formula; case; functional; remark; result
aqueous-phase scission of the Si-C linkage by F⁻ in the SiF3-CH3 cluster representing a low-κ organosilicate dielectric; 4 further explicit waters, etchant at 1 mol/L, associative path; ωB97M-V/C-PCM//B3LYP-D4; "this method missed its lab check; no saddle was found, so a constrained structure stands in for it; in ωB97M-V/SMD it lies below a neighboring minimum, so is no barrier from that side"; relative Gibbs energy of TS1 (Si-F formation, 25 °C, separated reactants taken as zero) 36.0 kJ/mol
aqueous cleavage of the Si-Si bond of SiH2(OH)-SiH2BH3⁻ (a cluster model of boron-doped silicon) by HF2⁻; 3 further explicit waters, etchant at 1 mol/L, associative path; ωB97M-V/SMD//B3LYP-D4; "this method missed its lab check; no saddle was found, so a constrained structure stands in for it; continuum solvation is poor at so high a charge"; relative Gibbs energy of TS1 (Si-F formation, 25 °C, separated reactants taken as zero) 54.2 kJ/mol
the aqueous oxidation of the Ge-Si bond of GeH(GeH3)(SiH3)-SiH3 (a cluster model of SiGe) by H2O2; 3 further explicit waters, etchant at 1 mol/L, multistep oxidation; PBE0-D3(BJ)/SMD//B3LYP-D4; "this method missed its lab check; no saddle was found, so a constrained structure stands in for it"; Gibbs energy of the first transition state relative to the separated reactants (Si-O forms, Ge-Si breaks and 2 H transfers, 25 °C) 115.1 kJ/mol
cleavage of the Si–O bond by aqueous F⁻ in the Si(OSiH3)F2-OSiH3 cluster model of SiO2; 3 further explicit waters, etchant at 1 mol/L, associative path; ωB97M-V/SMD//B3LYP-D4; "this method missed its lab check; in ωB97M-V/SMD it lies below a neighboring minimum, so is no barrier from that side"; relative Gibbs energy of TS1 (Si-F formation, 25 °C, separated reactants taken as zero) 14.6 kJ/mol
hydrolysis of the Si–O bond in the SiO2 cluster model Si(OSiH3)(OH)2-OSiH3 by H2O in aqueous solution; 3 further explicit waters, in pure water, associative path; ωB97M-V/C-PCM//B3LYP-D4; "this method missed its lab check; in ωB97M-V/SMD it lies below a neighboring minimum, so is no barrier from that side"; "relative Gibbs energy of TS1 (Si-O formation, 25 °C, separated reactants taken as zero) 51.3 kJ/mol; free energy at 25 °C of the second activated complex (2 hydrogen transfers) relative to the sum of the individual reactant free energies 91.4 kJ/mol; Gibbs free energy of TS3 (H transfer) relative to the separated reactants at 25 °C 81.4 kJ/mol; ΔG(isolated reactants → Si–O cleavage TS4) at 25 °C 77.4 kJ/mol"
hydrolysis of the Ge–Si bond in the SiGe cluster model Ge(SiH3)(OH)2-SiH3 by H2O in aqueous solution; 3 further explicit waters, in pure water, associative path; ωB97M-V/SMD//B3LYP-D4; "this method missed its lab check; in ωB97M-V/SMD it lies below a neighboring minimum, so is no barrier from that side"; "ΔG(separated reactants → TS1) for Ge-O formation with 2 H transfers at 25 °C 99.3 kJ/mol; Gibbs free energy of TS3 (2 H transfers) relative to the separated reactants at 25 °C 149.0 kJ/mol"
aqueous oxidation of the Si-Si bond of SiH(OSiH3)2-SiH3 (a cluster model of silicon's native oxide) by H2O2; 3 further explicit waters, etchant at 1 mol/L, multistep oxidation; ωB97M-V/SMD//B3LYP-D4; "this method missed its lab check; in ωB97M-V/SMD it lies below a neighboring minimum, so is no barrier from that side"; ΔG_TS1 referenced to the separate reactants (Si–O bond making and H transfer, T = 25 °C) 64.9 kJ/mol
the aqueous cleavage of the Si-Ge bond of Si(GeH3)F2-GeH3 (a cluster model of SiGe) by OH⁻; 3 further explicit waters, etchant at 1 mol/L, associative path; LC-ωPBE-D3(BJ)/SMD//B3LYP-D4; "this method missed its lab check; in ωB97M-V/SMD it lies below a neighboring minimum, so is no barrier from that side"; ΔG(separated reactants → TS1) for Si-O formation with 2 H transfers at 25 °C 39.7 kJ/mol
the aqueous oxidation of the Si-H bond of SiF3-H by HO2⁻; 3 further explicit waters, etchant at 1 mol/L, multistep oxidation; DLPNO-CCSD(T)/CBS//B3LYP-D4 plus ωB97M-V/SMD solvation; "this method missed its lab check; no saddle was found, so a constrained structure stands in for it; in ωB97M-V/SMD it lies below a neighboring minimum, so is no barrier from that side"; relative Gibbs energy of TS1 (Si-O formation, 25 °C, separated reactants taken as zero) 13.3 kJ/mol
the aqueous cleavage of the Ge-O bond of GeF3-OSiH3 (a cluster model of SiGe's oxide) by H2O2 (keeping its O-O bond); 3 further explicit waters, etchant at 1 mol/L, associative path; ωB97M-V/SMD//B3LYP-D4; "this method missed its lab check; no saddle was found, so a constrained structure stands in for it"; ΔG_TS1 referenced to the separate reactants (Ge–O bond making and H transfer, T = 25 °C) 35.4 kJ/mol
the aqueous cleavage of the Si-O bond of Si(CH3)3-OSi(OH)3 (a cluster model of a silylated oxide or low-k film) by HF; 3 further explicit waters, etchant at 1 mol/L, associative path; PBE0-D3(BJ)/SMD//B3LYP-D4; "this method missed its lab check; in ωB97M-V/SMD it lies below a neighboring minimum, so is no barrier from that side"; "ΔG(separated reactants → TS1) for Si-F formation with 2 H transfers at 25 °C 105.8 kJ/mol; free energy at 25 °C of the transition state TS2 for Si–O cleavage with 2-fold H transfer relative to the reactants at infinite separation 106.6 kJ/mol"
aqueous cleavage of the Si-O bond of Si(OH)2-O in the ring Si(OH)2O(SiH2O)4 (a cluster model of SiO2) by H3PO4; 3 further explicit waters, etchant at 1 mol/L, associative path; ωB97M-V/SMD//B3LYP-D4; "this method missed its lab check; in ωB97M-V/SMD it lies below a neighboring minimum, so is no barrier from that side"; relative Gibbs energy of TS1 (Si-O formation, 25 °C, separated reactants taken as zero) 48.4 kJ/mol
Si–Ge bond oxidation in SiH2F-GeH3 (SiGe model cluster) by aqueous HO2⁻; 3 further explicit waters, etchant at 1 mol/L, multistep oxidation; r²SCAN-D4/SMD//B3LYP-D4; "this method missed its lab check; no saddle was found, so a constrained structure stands in for it; in ωB97M-V/SMD it lies below a neighboring minimum, so is no barrier from that side"; relative Gibbs energy of TS1 (Si-O formation, 25 °C, separated reactants taken as zero) 15.4 kJ/mol
aqueous cleavage of the Ge-S bond of Ge(OH)3-SGeH3 (a cluster model of sulfur-passivated germanium) by HF with H3O⁺; 3 further explicit waters, etchant at 1 mol/L, its parts already together, associative path; ωB97M-V/SMD//B3LYP-D4; "this method missed its lab check; in ωB97M-V/SMD it lies below a neighboring minimum, so is no barrier from that side"; "ΔG_TS1 referenced to the separate reactants (Ge–F bond making and H transfer, T = 25 °C) 42.6 kJ/mol; Gibbs free energy change from the isolated reactants to transition state 3 (germanium–sulfur bond scission) at 25 °C 47.9 kJ/mol"
attack of aqueous F⁻ that breaks the Ge–Ge bond of the SiGe cluster model GeH(GeH3)(SiH3)-GeH3; 3 further explicit waters, etchant at 1 mol/L, direct path with no adduct; r²SCAN-D4/SMD//B3LYP-D4; "this method missed its lab check; no saddle was found, so a constrained structure stands in for it"; G(TS1) − G(separated reactants) for Ge-F formation and Ge-Ge cleavage at 25 °C 151.6 kJ/mol
the aqueous cleavage of the Si-O bond of Si(OH)2F-OSi(OH)3 (a cluster model of SiO2) by water (helped by F⁻); 3 further explicit waters, etchant at 1 mol/L, associative path; PBE0-D3(BJ)/SMD//B3LYP-D4; "this method missed its lab check; in ωB97M-V/SMD it lies below a neighboring minimum, so is no barrier from that side"; relative Gibbs energy of TS1 (Si-O formation, 25 °C, separated reactants taken as zero) 16.4 kJ/mol
aqueous Si–N hydrolysis of the Si(NH2)F2-NH2 cluster model of SiN_x with water as the attacking species; 3 further explicit waters, in pure water, associative path; r²SCAN-D4/SMD//B3LYP-D4; "this method missed its lab check; in ωB97M-V/SMD it lies below a neighboring minimum, so is no barrier from that side"; "relative Gibbs energy of TS1 (Si-O formation, 25 °C, separated reactants taken as zero) 27.6 kJ/mol; ΔG(separated reactants → TS2) at 25 °C (H transfer) 22.2 kJ/mol; Gibbs free energy of TS3 (2 H transfers) relative to the separated reactants at 25 °C 16.6 kJ/mol"
aqueous cleavage of the Si-O bond of Si(OH)2-O in the ring Si(OH)2O(SiH2O)3 (a cluster model of SiO2) by acid hydrolysis with H3O⁺; 3 further explicit waters, etchant at 1 mol/L, associative path; r²SCAN-D4/SMD//B3LYP-D4; "this method missed its lab check; in ωB97M-V/SMD it lies below a neighboring minimum, so is no barrier from that side; probably too high, as the hydronium must stay beside the bond"; "relative Gibbs energy of TS1 (Si-O formation, 25 °C, separated reactants taken as zero) 80.6 kJ/mol; ΔG(separated reactants → TS2) at 25 °C (H transfer) 83.4 kJ/mol"
the aqueous cleavage of the Si-N bond of Si(NHSiH3)2F-NHSiH3 (a cluster model of silicon nitride) by NH2O⁻; 3 further explicit waters, etchant at 1 mol/L, associative path; ωB97M-V/C-PCM//B3LYP-D4; "this method missed its lab check; the vibrations don't confirm a saddle"; relative Gibbs energy of TS1 (Si-O formation, 25 °C, separated reactants taken as zero) 28.6 kJ/mol
neutral aqueous hydrolysis of SiH2F-H at the Si–H bond; 3 further explicit waters, in pure water, associative path; ωB97M-V/SMD//B3LYP-D4; "this method missed its lab check; no saddle was found, so a constrained structure stands in for it; in ωB97M-V/SMD it lies below a neighboring minimum, so is no barrier from that side"; relative Gibbs energy of TS1 (Si-O formation, 25 °C, separated reactants taken as zero) 18.6 kJ/mol
F⁻-promoted Si–O bond hydrolysis of the SiO2 cluster model SiF3-OSiH3 in water; 3 further explicit waters, etchant at 1 mol/L, associative path; ωB97M-V/SMD//B3LYP-D4; "this method missed its lab check; no saddle was found, so a constrained structure stands in for it; in ωB97M-V/SMD it lies below a neighboring minimum, so is no barrier from that side"; relative Gibbs energy of TS1 (Si-F formation, 25 °C, separated reactants taken as zero) 16.9 kJ/mol
the aqueous cleavage of the B-O bond of B(OH)2-OH by H2O2 (keeping its O-O bond); 3 further explicit waters, etchant at 1 mol/L, associative path; r²SCAN-D4/SMD//B3LYP-D4; "this method missed its lab check; in ωB97M-V/SMD it lies below a neighboring minimum, so is no barrier from that side"; "ΔG_TS1 referenced to the separate reactants (B–O bond making and H transfer, T = 25 °C) 45.5 kJ/mol; ΔG(separated reactants → TS2) at 25 °C (H transfer) 38.0 kJ/mol"
aqueous-phase Si–Si bond scission by water (aided by HF) in the Si(OH)3-SiH3 cluster model of Si; 3 further explicit waters, etchant at 1 mol/L, associative path; LC-ωPBE-D3(BJ)/SMD//B3LYP-D4; "this method missed its lab check; in ωB97M-V/SMD it lies below a neighboring minimum, so is no barrier from that side"; relative Gibbs energy of TS1 (Si-O formation, 25 °C, separated reactants taken as zero) 73.6 kJ/mol
the aqueous cleavage of the Si-Si bond of SiF3-Si(SiH3)3 (a cluster model of silicon) by OH⁻; 3 further explicit waters, etchant at 1 mol/L, associative path; r²SCAN-D4/SMD//B3LYP-D4; "this method missed its lab check; no saddle was found, so a constrained structure stands in for it; in ωB97M-V/SMD it lies below a neighboring minimum, so is no barrier from that side"; ΔG_TS1 referenced to the separate reactants (Si–O bond making and H transfer, T = 25 °C) 33.1 kJ/mol
the aqueous cleavage of the Ge-O bond of Ge(OH)3-OSi(OH)3 (a cluster model of SiGe's oxide) by water; 3 further explicit waters, in pure water, associative path; r²SCAN-D4/SMD//B3LYP-D4; "this method missed its lab check; in ωB97M-V/SMD it lies below a neighboring minimum, so is no barrier from that side"; "relative Gibbs energy of TS1 (Ge-O formation, 25 °C, separated reactants taken as zero) 15.2 kJ/mol; free energy at 25 °C of the second activated complex (2 hydrogen transfers) relative to the sum of the individual reactant free energies 22.9 kJ/mol; Gibbs free energy of TS3 (H transfer) relative to the separated reactants at 25 °C 28.3 kJ/mol"
wet chemical oxidation of the Si-Ge bond in SiGe (cluster model Si(SiH3)2(OH)-GeH3) by aqueous H2O2; 3 further explicit waters, etchant at 1 mol/L, multistep oxidation; ωB97M-V/SMD//B3LYP-D4; "this method missed its lab check; in ωB97M-V/SMD it lies below a neighboring minimum, so is no barrier from that side"; ΔG_TS1 referenced to the separate reactants (Si–O bond making and H transfer, T = 25 °C) 71.0 kJ/mol
the aqueous cleavage of the Ge-Ge bond of Ge(GeH3)F2-GeH3 (a cluster model of germanium) by HF; 3 further explicit waters, etchant at 1 mol/L, direct path with no adduct; LC-ωPBE-D3(BJ)/SMD//B3LYP-D4; "this method missed its lab check; the vibrations don't confirm a saddle"; Gibbs energy of the first transition state relative to the separated reactants (Ge-F forms, Ge-Ge breaks and 2 H transfers, 25 °C) 161.0 kJ/mol
Si-F scission by OH⁻ (aq., Si(SiH3)3-F cluster for post-halogen-etch Si); 2 further explicit waters, etchant at 1 mol/L, associative path; LC-ωPBE-D3(BJ)/SMD//B3LYP-D4; "this method missed its lab check; no saddle was found, so a constrained structure stands in for it; in ωB97M-V/SMD it lies below a neighboring minimum, so is no barrier from that side"; ΔG_TS1 referenced to the separate reactants (Si–O bond making and H transfer, T = 25 °C) 35.9 kJ/mol
Si–O bond cleavage in Si(OSiH3)2(OH)-OSiH3 (a cluster model of SiO2) by H2O2 in aqueous solution with the reagent's O–O bond left intact; 3 further explicit waters, etchant at 1 mol/L, associative path; PBE0-D3(BJ)/SMD//B3LYP-D4; "this method missed its lab check; in ωB97M-V/SMD it lies below a neighboring minimum, so is no barrier from that side"; ΔG_TS1 referenced to the separate reactants (Si–O bond making and H transfer, T = 25 °C) 73.4 kJ/mol
Si–N bond cleavage in the silicon nitride cluster model SiF3-N(SiH3)2 by F⁻ with NH4⁺ in aqueous solution; 3 further explicit waters, etchant at 1 mol/L, its parts already together, associative path; r²SCAN-D4/SMD//B3LYP-D4; "this method missed its lab check; no saddle was found, so a constrained structure stands in for it; in ωB97M-V/SMD it lies below a neighboring minimum, so is no barrier from that side"; relative Gibbs energy of TS1 (Si-F formation, 25 °C, separated reactants taken as zero) 24.2 kJ/mol
aqueous-phase HF2⁻ attack cleaving the Si–O linkage of a SiF3-OB(OH)2 cluster representing borosilicate glass; 3 further explicit waters, etchant at 1 mol/L, associative path; r²SCAN-D4/SMD//B3LYP-D4; "this method missed its lab check; no saddle was found, so a constrained structure stands in for it"; relative Gibbs energy of TS1 (Si-F formation, 25 °C, separated reactants taken as zero) 10.9 kJ/mol
oxidation of the Ge–H bond in the SiGe cluster model Ge(SiH3)2(OH)–H by HO2⁻ in water; 3 further explicit waters, etchant at 1 mol/L, multistep oxidation; r²SCAN-D4/SMD//B3LYP-D4; "this method missed its lab check; no saddle was found, so a constrained structure stands in for it"; relative Gibbs energy of TS1 (Ge-O formation, 25 °C, separated reactants taken as zero) 26.9 kJ/mol